- CoNi4Pd (P4/mmm, No. 123): HSE06 density of states N(E) averaged over approximately EF ± 0.4 eV 0.370 states/eV per atom, spin polarization near EF -38.26 %, maximum local spin moment 2.150 Bohr magnetons
- In2Ga3Al2N7 (Cm), neutral N vacancy (next to 3 Ga and 1 In), 42-atom cell, from the pure elements: PBEsol energy of formation 2.93 eV
- AgCu5(010) slab (Amm2, No. 38), t_film = 5.3 Å: HISS theoretical band gap 0.00 eV
- Sc2Cu3Al (P63/mmc), neutral Al vacancy, 36-atom cell, from the pure elements: r2SCAN+rVV10 (remark: doubtful: it includes the strain energy of another functional's geometry) energy of formation 2.95 eV
- Cd5S2Se3(100) slab (C2, No. 5), t_film = 18.9 Å: HSE06 theoretical minimum direct band gap 1.562 eV
- ZrNb2MoS8 (P3m1, No. 156), substitutional bismuth impurity at the niobium site (site 1 of 2), site fraction 1/6: rVV10 substitution energy 4.00 eV
- LiAgCuTaTe4 (P222, No. 16): PET-OMat-S (machine-learned potential) formation energy per atom -0.41 eV per atom
- fergusonite LuNbO4 (C2/c), Cd substituting for Lu, 1 in 4: PBEsol substitution energy 8.66 eV
- CoNi2Se4 (C2/m), (001) surface, 15.9 Å film: BEEF-vdW (remark: doubtful: it includes the strain energy of another functional's geometry) γ_surf 0.90 J/m²
- FeCoPt4Ni3 (Cm): EAM (force field) volume per atom 12.4 Å³/atom
- RuRhCr2P4 (Pm): PBEsol (remark: not the ground state) avg. distance from Cr to its 10 NNs 2.523 Å
- FeRuPd6Ni4 (C2/m): r2SCAN density of states N(E) averaged over approximately EF ± 0.4 eV 0.849 states/eV per atom, spin polarization near EF -59.18 %, arithmetic mean of the Voigt and Reuss shear moduli 81.50 GPa, Hill-averaged Young's modulus 214.6 GPa, maximum local spin moment 3.505 Bohr magnetons, enthalpy of mixing ΔH_mix from the Cmmm end members FePd3Ni2 and RuPd3Ni2 -41.62 meV/atom
- Zr2Sn2S7Se (Pm, No. 6): HSE06+D3 theoretical band gap 0.92 eV
- CuMnBiSe3(001) slab (P2_1/m, No. 11), t_film = 16.5 Å: PBEsol (remark: not the ground state) maximum local spin moment 4.223 Bohr magnetons
- Sr3SbO6 (R-3, No. 148), substitutional hafnium impurity at the strontium site (site 1 of 2), site fraction 1/12: r2SCAN unit cell dimension a 5.932 Å, c-axis length 14.43 Å, ⟨d⟩ from the doped site to its 6 NNs 2.101 Å, relative change in volume per atom -5.100 %
- W3MoS3Se5 (P3m1, No. 156), substitutional phosphorus impurity at the selenium site (site 1 of 5), site fraction 1/15: rev-vdW-DF2 (remark: doubtful) substitution energy 1.14 eV
- Sn2STe (Pmc21), Se substituting for Te, 1 in 8: r2SCAN unit cell dimension a 4.156 Å, b-axis length 4.851 Å, c-axis length 11.77 Å, ⟨d⟩ from the doped site to its 6 NNs 3.130 Å, relative change in volume per atom -1.141 %
- SrIr5Zn7 (C2), Cd substituting for Zn (next to 5 Ir, 1 Sr and 4 Zn), 1 in 14: HSE06 (remark: doubtful: it includes the strain energy of another functional's geometry) substitution energy 0.57 eV
- Ca2Mg10AlGa3 (C2, No. 5): LDA (remark: doubtful: it includes the strain energy of another functional's geometry) enthalpy of mixing ΔH_mix from the Immm end members CaMg5Ga2 and CaMg5Al2 2.360 meV/atom
- In4Bi(010) slab (C2/m, No. 12), t_film = 9.4 Å: rMS-RPBEl workfunction 3.79 eV
- InGaAl3Sb5(010) slab (Imm2, No. 44), t_film = 6.6 Å: PBEsol γ_surf 0.60 J/m²
- In3Al4As4Sb3 (P1, No. 1), neutral antimony-on-indium antisite (next to 4 Sb), 42 atoms per supercell, pure elements as reference: PBEsol energy of formation 1.28 eV
- NbW4CN4 (P3m1, No. 156), substitutional arsenic impurity at the nitrogen site (site 2 of 4), site fraction 1/16: r2SCAN+D3(BJ)-ATM substitution energy 2.83 eV
- B2 MnPd (Pm-3m): AM05 (remark: not the ground state) density of states N(E) averaged over approximately EF ± 0.4 eV 0.579 states/eV per atom, spin polarization near EF -47.13 %, maximum local spin moment 3.910 Bohr magnetons [lab value: MnPd (CuAuI type, P4/mmm): ordered moment = 4.4 μB (for Mn, 298 K, neutron diffraction)]